Calculated properties

With phonons alone in r2SCAN, at 300 K, we obtain for Ca₂InN (Cmcm, no. 63) a conduction-electron mean free path at 300 K calculated with r2SCAN plus any correction for spin-orbit interaction of 3.8 nm and a phonon contribution to the electrical resistivity at 300 K of 103.06 micro-ohm cm.
With phonons alone in r2SCAN, at 300 K, we obtain for Ti4NbIn3 (I4/mmm) a conduction-electron mean free path at 300 K calculated with r2SCAN plus any correction for spin-orbit interaction of 5.6 nm and a phonon contribution to the electrical resistivity at 300 K of 57.12 micro-ohm cm.
With phonons alone in r2SCAN, at 300 K, we obtain for ZrNb2C3 (Immm) a conduction-electron mean free path at 300 K calculated with r2SCAN plus any correction for spin-orbit interaction of 4.3 nm and a phonon contribution to the electrical resistivity at 300 K at the r2SCAN level, with any spin-orbit coupling (SOC) correction included of 24.77 micro-ohm cm.
With phonons alone in r2SCAN, at 300 K, we obtain for yttrium dialuminide (Fd3̄m, no. 227) a conduction-electron mean free path at 300 K calculated with r2SCAN plus any correction for spin-orbit interaction of 7.5 nm and a phonon contribution to the electrical resistivity at 300 K at the r2SCAN level, with any spin-orbit coupling (SOC) correction included of 28.42 micro-ohm cm.
Calculations on LaMgCu2 (P63/mmc) with phonons alone in r2SCAN, at 300 K yield a conduction-electron mean free path at 300 K calculated with r2SCAN plus any correction for spin-orbit interaction of 4.0 nm and a phonon contribution to the electrical resistivity at 300 K of 35.61 micro-ohm cm.
With phonons alone in r2SCAN, at 300 K, we obtain for TbS (Fm-3m) a conduction-electron mean free path at 300 K calculated with r2SCAN plus any correction for spin-orbit interaction of 4.7 nm and a phonon contribution to the electrical resistivity at 300 K at the r2SCAN level, with any spin-orbit coupling (SOC) correction included of 21.86 micro-ohm cm.
Calculations on B₂TiW (Amm2, no. 38) with the Boltzmann equation for a metal (on r2SCAN's electron-phonon coupling, with PBEsol's spin-orbit correction) yield a conduction-electron mean free path at 300 K calculated with r2SCAN plus any correction for spin-orbit interaction of 18.1 nm, a phonon contribution to the electrical resistivity at 300 K of 12.83 micro-ohm cm, a ρ(300 K) for 8 nm × 8 nm wire (r2SCAN, SOC-corrected where applicable) of 28.0 micro-ohm cm, a Drude momentum relaxation time of electrons at 300 K in r2SCAN, with any spin-orbit coupling correction included of 28.6 fs, a resistivity along the most resistive direction divided by that along the least resistive (r²SCAN, any spin-orbit correction included) of 1.58 and a phonon-limited resistivity at 300 K along the most conductive direction (r2SCAN, with any spin-orbit correction) of 11.14 micro-ohm cm.
Calculations on IrSb₂Zr₆ (P6̄2m, no. 189) with the Boltzmann equation for a metal (on r2SCAN's electron-phonon coupling, with PBEsol's spin-orbit correction) yield a conduction-electron mean free path at 300 K calculated with r2SCAN plus any correction for spin-orbit interaction of 3.7 nm, a phonon contribution to the electrical resistivity at 300 K at the r2SCAN level, with any spin-orbit coupling (SOC) correction included of 52.09 micro-ohm cm, a ρ(300 K) for 8 nm × 8 nm wire (r2SCAN, SOC-corrected where applicable) of 28.8 micro-ohm cm, a Drude momentum relaxation time of electrons at 300 K in r2SCAN, with any spin-orbit coupling correction included of 8.7 fs, a maximum-to-minimum directional resistivity ratio of 4.67 and a phonon-limited electrical resistivity at 300 K in the lowest-resistivity direction of 24.80 micro-ohm cm.